Relaxed structures from a DFT study of C on O's site next to Sr on Hf's site in HfO2 (P21/c)

They can include metastable forms and reference structures, such as a clean host or a free molecule. Learned potentials proposed many of the starting structures, and made any amorphous part.

A periodic cell (CHf47O95Sr, charge -1, net moment 1 μB), relaxed in r2SCAN:
144
Lattice="-4.2421 10.3633 -5.2226 4.2421 10.3633 5.2226 11.0983 -5.1817 -5.2226" pbc="T T T"
Sr 7.75 7.618 -8.858
O 6.651 3.834 -7.767
O 5.98 6.299 -7.819
O 6.497 9.263 -7.636
O 8.472 1.706 -7.028
O 3.323 6.944 -6.99
Hf 5.046 2.775 -6.761
Hf 0.015 7.987 -6.748
Hf 5.086 7.985 -6.728
Hf 7.097 5.274 -6.352
Hf 7.284 0.212 -6.313
Hf 2.198 5.401 -6.309
Hf 2.19 10.586 -6.304
Hf 7.296 10.627 -6.307
C 8.439 6.945 -6.162
O -1.14 9.485 -6.085
O 9.072 9.612 -6.051
O 8.931 -0.904 -6.021
O 3.932 4.331 -6.027
O 8.978 4.295 -6.045
O 3.897 9.505 -6.024
O 10.756 -3.934 -5.429
O 5.704 1.336 -5.331
O 10.843 1.391 -5.334
O 0.629 6.512 -5.327
O 10.958 6.517 -5.312
O 0.623 11.703 -5.321
O 5.715 11.723 -5.343
O 10.866 11.698 -5.327
O 5.706 6.505 -5.232
O 6.195 3.837 -5.07
O 1.155 9.016 -5.116
O 6.205 9.056 -5.084
O 8.281 6.389 -4.804
O 8.028 0.905 -4.418
O 2.91 6.028 -4.379
O -2.169 11.003 -4.401
O 2.928 11.243 -4.41
O 8.025 11.247 -4.392
Hf 9.823 4.962 -4.19
Hf 9.76 15.333 -4.162
Hf 9.737 -0.196 -4.136
Hf 4.618 4.967 -4.09
Hf -0.446 10.136 -4.141
Hf 4.629 10.16 -4.137
Hf 9.752 10.17 -4.136
Hf 6.851 2.377 -3.68
Hf 11.994 2.377 -3.711
Hf 12.017 7.549 -3.685
Hf 1.751 7.559 -3.682
Hf 6.824 7.62 -3.701
Hf 11.995 12.717 -3.712
Hf 1.754 12.765 -3.682
Hf 6.847 12.75 -3.708
O -1.586 8.554 -3.454
O 8.585 -1.748 -3.428
O 3.477 3.435 -3.403
O 8.516 3.602 -3.415
O 3.488 8.631 -3.418
O 8.554 8.691 -3.416
O 3.522 13.804 -3.432
O 8.566 13.814 -3.423
O -1.361 13.837 -3.279
O 10.389 1.345 -2.756
O 10.401 6.441 -2.757
O 5.294 1.259 -2.714
O 0.197 6.421 -2.711
O 5.291 6.445 -2.694
O 0.21 11.624 -2.692
O 5.3 11.604 -2.723
O 10.392 11.605 -2.721
O 5.302 16.791 -2.734
O 5.802 -1.244 -2.509
O 0.705 3.914 -2.517
O 5.77 3.932 -2.479
O 10.896 3.951 -2.532
O 0.69 9.099 -2.483
O 5.803 9.086 -2.494
O 10.884 9.096 -2.505
O 5.811 14.292 -2.499
O 0.904 14.352 -2.478
O 7.676 6.795 -1.953
O 2.486 1.732 -1.766
O 7.62 1.735 -1.815
O 12.703 1.76 -1.804
O 2.497 6.922 -1.775
O 12.702 6.911 -1.799
O 2.531 12.092 -1.796
O 7.588 12.083 -1.792
O 2.528 17.276 -1.808
Hf 9.335 7.985 -1.552
Hf -0.89 2.807 -1.502
Hf 4.201 2.807 -1.494
Hf 9.332 2.837 -1.544
Hf -0.918 7.994 -1.536
Hf 4.209 7.981 -1.508
Hf 4.241 13.175 -1.521
Hf -0.78 13.249 -1.428
Hf 1.298 5.387 -1.074
Hf 6.435 5.397 -1.089
Hf 11.542 5.403 -1.101
Hf 1.36 10.588 -1.098
Hf 6.428 10.567 -1.079
Hf 1.376 15.789 -1.079
Hf 1.335 0.2 -1.047
O 3.035 4.313 -0.778
O 8.14 4.306 -0.794
O 13.231 4.289 -0.824
O 3.074 9.51 -0.812
O 8.134 9.458 -0.808
O 3.097 14.689 -0.799
O 4.891 6.537 -0.106
O 9.964 6.521 -0.136
O 4.875 11.696 -0.117
O 0.124 3.982 -0.004
O 5.369 3.856 0.11
O 10.46 3.854 0.093
O 5.372 9.033 0.118
O 10.451 9.028 0.11
O 0.241 9.061 0.11
O 0.272 14.233 0.139
O 5.389 14.198 0.111
O 0.229 19.357 0.097
O 2.048 6.019 0.841
O 12.255 6.027 0.81
O 7.197 6.076 0.781
O 2.106 11.229 0.825
O 7.176 11.215 0.817
O 2.084 16.384 0.829
Hf 3.817 4.978 1.117
Hf 8.898 4.967 1.08
Hf 8.896 10.138 1.092
Hf 3.806 10.152 1.105
Hf 3.814 15.317 1.099
Hf 6.01 7.569 1.53
Hf 11.114 7.556 1.516
Hf 5.995 12.726 1.534
O 2.625 8.636 1.788
O 7.742 8.623 1.788
O 2.625 13.82 1.811
O 4.434 6.46 2.513
O 4.44 11.625 2.482
O 4.932 9.104 2.728
Hf 3.352 7.99 3.7

A periodic cell (CHf47O95Sr, charge -2), relaxed in r2SCAN:
144
Lattice="-4.2421 10.3633 -5.2226 4.2421 10.3633 5.2226 11.0983 -5.1817 -5.2226" pbc="T T T"
Hf 7.785 7.618 -9.154
O 6.174 6.486 -8.014
O 6.602 9.356 -7.813
O 6.643 3.917 -7.708
C 7.439 7.01 -7.164
O 8.463 1.762 -6.991
O 3.427 6.911 -7.004
Hf -0.033 7.964 -6.757
Hf 5.287 7.983 -6.762
Hf 5.057 2.787 -6.741
Hf 7.276 0.214 -6.318
Hf 2.225 5.426 -6.316
Hf 2.233 10.56 -6.293
Hf 7.294 10.65 -6.31
O 8.991 -0.853 -6.062
O 9.12 4.394 -6.061
Hf 7.29 5.215 -6.136
O -1.176 9.497 -6.072
O 3.969 9.507 -6.05
O 3.915 4.325 -6.03
O 9.003 9.748 -6.022
O 10.843 -3.854 -5.411
O 10.847 1.337 -5.357
O 5.7 1.309 -5.334
O 0.626 6.524 -5.338
O 0.63 11.694 -5.343
O 5.701 11.743 -5.329
O 10.852 11.733 -5.319
O 10.984 6.373 -5.174
O 5.641 6.455 -5.218
O 6.138 3.77 -5.059
O 1.129 9.02 -5.112
O 6.26 9.049 -5.1
O 8.001 0.863 -4.4
O 2.879 5.994 -4.359
O 8.111 6.067 -4.412
O -2.164 11.192 -4.43
O 2.934 11.207 -4.4
O 7.994 11.265 -4.331
Hf 9.75 -0.155 -4.155
Hf 4.655 10.143 -4.152
Hf 9.738 10.163 -4.158
Hf 9.777 15.297 -4.153
Hf 4.616 4.968 -4.091
Hf 9.845 4.973 -4.095
Hf -0.432 10.128 -4.148
Hf 6.852 2.355 -3.666
Hf 12.008 2.376 -3.713
Hf 6.861 7.549 -3.709
Hf 1.762 7.567 -3.691
Hf 11.986 7.569 -3.71
Hf 1.734 12.747 -3.674
Hf 11.996 12.728 -3.697
Hf 6.835 12.759 -3.692
O -1.642 13.795 -3.68
O 8.602 8.612 -3.454
O 3.52 13.792 -3.45
O 8.627 -1.725 -3.44
O 3.498 3.386 -3.443
O 8.566 3.476 -3.445
O -1.614 8.622 -3.431
O 3.504 8.612 -3.437
O 8.583 13.826 -3.421
O 10.372 1.4 -2.77
O 0.301 11.486 -2.762
O 5.299 1.238 -2.712
O 0.189 6.429 -2.725
O 5.29 6.43 -2.674
O 10.401 6.461 -2.676
O 5.295 11.613 -2.721
O 10.406 11.626 -2.718
O 5.319 16.806 -2.713
O 0.757 14.336 -2.587
O 5.796 -1.264 -2.489
O 0.703 3.93 -2.534
O 5.79 3.929 -2.49
O 10.918 3.981 -2.499
O 0.703 9.049 -2.485
O 5.803 9.099 -2.505
O 10.886 9.103 -2.468
O 5.8 14.314 -2.497
O 2.478 1.758 -1.769
O 7.604 1.751 -1.777
O 12.681 1.829 -1.782
O 2.493 6.949 -1.783
O 7.599 6.919 -1.801
O 12.729 6.916 -1.806
O 2.516 12.11 -1.786
O 7.571 12.122 -1.761
O 2.48 17.251 -1.793
Hf -0.906 2.835 -1.563
Hf 4.225 2.801 -1.515
Hf 9.335 2.834 -1.538
Hf -0.868 7.978 -1.528
Hf 4.238 7.983 -1.517
Hf 9.335 7.987 -1.517
Sr -1.193 12.948 -1.475
Hf 4.227 13.179 -1.529
Hf 1.338 0.208 -1.11
Hf 1.343 5.405 -1.112
Hf 6.43 5.397 -1.078
Hf 11.554 5.427 -1.07
Hf 1.359 10.58 -1.081
Hf 6.434 10.569 -1.09
Hf 1.262 15.691 -1.09
O 3.102 4.393 -0.906
O 13.284 4.332 -0.807
O 8.175 4.358 -0.826
O 3.084 9.508 -0.824
O 8.169 9.514 -0.826
O 3.05 14.694 -0.829
O 4.87 6.522 -0.087
O 9.992 6.531 -0.088
O 4.888 11.699 -0.127
O 0.187 3.914 0.011
O 5.368 3.836 0.08
O 10.478 3.871 0.107
O 0.274 8.987 0.113
O 5.382 9.017 0.108
O 10.47 9.029 0.13
O 5.36 14.203 0.095
O 0.257 19.399 0.115
O 0.287 14.27 0.206
O 2.058 6.043 0.809
O 7.174 6.034 0.823
O 12.32 6.053 0.822
O 7.157 11.183 0.841
O 2.167 11.275 0.808
O 2.075 16.416 0.825
Hf 3.806 4.945 1.092
Hf 8.904 4.976 1.092
Hf 8.899 10.132 1.097
Hf 3.811 10.154 1.082
Hf 3.793 15.337 1.061
Hf 5.993 7.536 1.543
Hf 6.001 12.738 1.509
Hf 11.166 7.577 1.564
O 7.734 8.599 1.781
O 2.632 8.651 1.792
O 2.633 13.823 1.782
O 4.388 6.45 2.516
O 4.452 11.617 2.481
O 4.939 9.101 2.724
Hf 3.356 7.988 3.698

A periodic cell (CHf47O95Sr, charge -3, net moment 1 μB), relaxed in r2SCAN:
144
Lattice="-4.2421 10.3633 -5.2226 4.2421 10.3633 5.2226 11.0983 -5.1817 -5.2226" pbc="T T T"
Hf 7.794 7.577 -8.915
O 6.304 6.657 -7.792
O 6.682 9.184 -7.733
C 6.822 3.852 -7.598
O 8.53 1.684 -7.033
O 3.376 6.919 -7.016
O 8.607 6.894 -7.031
Hf 5.104 2.813 -6.758
Hf -0.018 7.997 -6.742
Hf 5.115 7.998 -6.74
Hf 7.313 0.218 -6.329
Hf 2.209 5.4 -6.312
Hf 7.321 5.457 -6.3
Hf 2.189 10.59 -6.304
Hf 7.324 10.593 -6.315
O 9.046 9.493 -6.054
O -1.125 9.559 -6.078
O 9.048 -0.861 -6.036
O 3.905 4.324 -6.019
O 9.093 4.338 -6.015
O 3.913 9.533 -6.044
O 5.721 11.678 -5.352
O 5.746 1.318 -5.322
O 10.859 1.364 -5.335
O 0.624 6.523 -5.334
O 5.701 6.524 -5.277
O 10.877 6.525 -5.319
O 0.635 11.713 -5.329
O 10.81 11.669 -5.336
O 1.142 9.023 -5.108
O 6.229 9.013 -5.123
O 6.216 3.851 -5.023
O 8.05 0.873 -4.414
O 2.913 6.034 -4.394
O 8.008 11.15 -4.395
O -2.146 11.208 -4.397
O 2.918 11.209 -4.384
O 8.062 6.045 -4.339
Hf 9.776 -0.203 -4.127
Hf 4.66 4.96 -4.127
Hf 9.777 4.955 -4.131
Hf -0.446 10.139 -4.134
Hf 4.657 10.144 -4.148
Hf 9.774 10.134 -4.132
Sr 9.779 15.41 -4.087
Hf 6.865 2.376 -3.701
Hf 11.998 2.382 -3.707
Hf 6.861 7.548 -3.69
Hf 1.756 7.555 -3.696
Hf 12.003 7.552 -3.689
Hf 1.769 12.747 -3.691
Hf 6.87 12.711 -3.677
Hf 11.958 12.777 -3.724
O -1.53 8.554 -3.492
O 8.6 -1.721 -3.424
O 3.485 3.444 -3.426
O 8.585 3.452 -3.423
O 3.498 8.612 -3.444
O 8.598 8.611 -3.432
O 8.534 13.629 -3.382
O -1.581 13.826 -3.433
O 3.502 13.795 -3.446
O 5.29 1.269 -2.723
O 10.4 1.286 -2.732
O 0.212 6.418 -2.72
O 5.281 6.43 -2.701
O 10.43 6.429 -2.719
O 10.409 11.517 -2.708
O 0.217 11.613 -2.721
O 5.24 11.595 -2.717
O 5.291 16.811 -2.711
O 5.772 -1.222 -2.491
O 0.701 3.923 -2.496
O 5.782 3.928 -2.466
O 10.884 3.909 -2.529
O 0.708 9.11 -2.492
O 5.796 9.103 -2.518
O 10.928 9.061 -2.496
O 0.714 14.302 -2.496
O 5.787 14.3 -2.504
O 2.512 1.741 -1.805
O 7.596 1.74 -1.783
O 12.732 1.716 -1.813
O 2.495 6.934 -1.778
O 7.564 6.937 -1.773
O 12.749 6.932 -1.797
O 2.485 12.128 -1.767
O 7.536 12.051 -1.759
O 2.488 17.31 -1.777
Hf -0.866 2.826 -1.527
Hf 4.217 2.81 -1.518
Hf 9.337 2.806 -1.526
Hf -0.905 7.995 -1.539
Hf 4.226 7.986 -1.53
Hf 9.322 7.985 -1.522
Hf -0.85 13.178 -1.515
Hf 4.232 13.171 -1.53
Hf 1.331 0.208 -1.094
Hf 1.323 5.403 -1.08
Hf 6.432 5.395 -1.076
Hf 11.561 5.397 -1.109
Hf 1.33 10.577 -1.083
Hf 6.419 10.565 -1.091
Hf 1.331 15.776 -1.068
O 13.232 4.303 -1.041
O 3.084 9.542 -0.859
O 3.077 14.708 -0.851
O 3.061 4.34 -0.823
O 8.144 4.318 -0.822
O 8.159 9.502 -0.812
O -0.073 1.482 -0.179
O 4.858 6.52 -0.107
O 9.806 6.532 -0.139
O 4.864 11.697 -0.112
O 0.407 19.295 -0.055
O 5.354 3.848 0.126
O 10.449 3.83 0.089
O 0.265 3.921 0.132
O 0.291 9.038 0.113
O 5.363 9.004 0.088
O 10.472 9.034 0.105
O 0.266 14.206 0.117
O 5.365 14.203 0.106
O 12.038 6.09 0.737
O 2.063 6.03 0.817
O 7.141 6.001 0.848
O 2.065 11.194 0.834
O 7.156 11.194 0.838
O 2.066 16.345 0.814
Hf 3.802 4.983 1.092
Hf 8.917 4.977 1.073
Hf 3.799 10.14 1.076
Hf 8.898 10.158 1.081
Hf 3.789 15.334 1.075
Hf 6.007 7.559 1.521
Hf 11.082 7.582 1.522
Hf 6.004 12.731 1.523
O 2.672 8.565 1.706
O 7.748 8.606 1.774
O 2.649 13.79 1.761
O 4.448 6.437 2.501
O 4.439 11.614 2.476
O 4.947 9.127 2.652
Hf 3.371 8.012 3.683
